{"formula": "Al3In2Ga3N8", "sg": "P-4", "xc": "PBE", "mass per unit volume [g/cm3]": 5.333, "⟨dNN⟩ [Å]": 1.960, "length of lattice vector a [Å]": 4.616, "lattice constant c [Å]": 9.234, "average distance between In and its 4 nearest neighbours [Å]": 2.135, "average distance between Al and its 4 nearest neighbours [Å]": 1.921}
{"formula": "Mo5WRe2", "sg": "P-4m2", "xc": "PBEsol", "mass per unit volume [g/cm3]": 14.00, "⟨dNN⟩ [Å]": 2.557, "length of lattice vector a [Å]": 4.963, "lattice constant c [Å]": 4.989, "average distance between W and its 14 nearest neighbours [Å]": 2.887, "average distance between Mo and its 14 nearest neighbours [Å]": 2.889}